Simulation summary

Task: estimate the r2SCAN result for NbSi2N4 (P-6m2).
Answer: net magnetic moment μ 0.00 μ_B/atom

Task: estimate the r2SCANh result for CdPbTeO$_{6}$ (P312).
Answer: net magnetic moment μ 0.00 μ_B/atom